Calculated properties

harmonic transition-state theory on RPBE//rev-vdW-DF2 predicts that the reaction Pt(MeCp)(CH3)* → Pt(MeCp)* + CH3* on Pt(111) has a log10(kf/s⁻¹) at 200 °C of 5.0, a log10(kf/s⁻¹) at 300 °C of 6.3, a log10(kf/s⁻¹) at 400 °C of 7.3 and a log10 of the backward rate constant in site⁻¹ s⁻¹ at 300 °C and unit coverages of -2.0.

harmonic transition-state theory on RPBE//rev-vdW-DF2 predicts that the reaction CH2C(C)C(CH)CH2* + O* → CH2C(C)C(C)CH2* + OH* on Ru(10-15) has a log10 of the forward reaction rate per site in s⁻¹ at unit coverages and 200 °C of -2.1, a log10 of the forward reaction rate per site in s⁻¹ at unit coverages and 300 °C of 0.6, a log10 of the forward reaction rate per site in s⁻¹ at unit coverages and 400 °C of 2.5 and a log10 of the backward rate constant in site⁻¹ s⁻¹ at 300 °C and unit coverages of -0.7.